Simulation summary

Nb6WRh in I4/mmm, (100) surface, 6.8 Å film; GGA-PBEsol; surface formation energy 2.63 J/m^2
rhombohedral TlTaF$_6$(11$\bar{2}$0) surface in R$\bar{3}$m, 11.6-Å-thick slab; HSE (remark: doubtful: it includes the strain energy of another functional's geometry); surface formation energy 0.04 J/m^2